* KYCdN2 (P-4m2): PET-MAD-S 1.6 (machine-learned potential) elastic constant C44 5.26 GPa, Poisson's ratio (Hill average) 0.294
* Nb2CPb (P63/mmc): PET-OMat-S (machine-learned potential) elastic constant C44 71.41 GPa, Poisson's ratio (Hill average) 0.270, longitudinal speed of sound in a polycrystal 4.738 km/s, transverse speed of sound in a polycrystal 2.661 km/s, elastic Debye temperature 344.9 K
* Ba2ZrPbO6 (P4/mmm): MACE-MPA-0 (machine-learned potential) elastic constant C44 60.08 GPa
* MgCd3 (P-6m2): PET-OMat-S (machine-learned potential) elastic constant C44 7.78 GPa, Poisson's ratio (Hill average) 0.409, longitudinal speed of sound in a polycrystal 2.660 km/s, transverse speed of sound in a polycrystal 1.042 km/s, elastic Debye temperature 124.9 K
* W2MoV3Si3 (I4mm): PET-MAD-S 1.6 (machine-learned potential) elastic constant C44 83.66 GPa, Poisson's ratio (Hill average) 0.285, longitudinal speed of sound in a polycrystal 5.975 km/s, transverse speed of sound in a polycrystal 3.276 km/s, elastic Debye temperature 452.6 K
* AuCo4GaS8 (F-43m): DFT (PBE) elastic constant C44 56.29 GPa, Poisson's ratio (Hill average) 0.301, longitudinal speed of sound in a polycrystal 5.630 km/s, transverse speed of sound in a polycrystal 3.004 km/s, elastic Debye temperature 394.3 K
* ordered Zr0.25Hf0.75N (R-3m): SevenNet-l3i5 (machine-learned potential) elastic constant C44 147.3 GPa, Poisson's ratio (Hill average) 0.296, longitudinal speed of sound in a polycrystal 5.915 km/s, transverse speed of sound in a polycrystal 3.184 km/s, elastic Debye temperature 464.4 K
* NbCoAl2 (I-4m2): PET-OMat-S (machine-learned potential) elastic constant C44 38.41 GPa, Poisson's ratio (Hill average) 0.372, longitudinal speed of sound in a polycrystal 5.827 km/s, transverse speed of sound in a polycrystal 2.632 km/s, elastic Debye temperature 361.1 K
* ordered BeHg1.5Zn1.5S4 (P3m1): PET-OMAD-S (machine-learned potential) elastic constant C44 24.57 GPa, Poisson's ratio (Hill average) 0.329, longitudinal speed of sound in a polycrystal 4.340 km/s, transverse speed of sound in a polycrystal 2.192 km/s, elastic Debye temperature 269.7 K
* Fe2PtNi2 (R-3m): MACE-MPA-0 (machine-learned potential) elastic constant C44 62.41 GPa
* LaGa2N3 (P-3m1): PET-OMAD-S (machine-learned potential) elastic constant C44 56.85 GPa
* In5ScN6 (R3): SevenNet-l3i5 (machine-learned potential) elastic constant C44 42.91 GPa, Poisson's ratio (Hill average) 0.336, longitudinal speed of sound in a polycrystal 5.531 km/s, transverse speed of sound in a polycrystal 2.746 km/s, elastic Debye temperature 365.3 K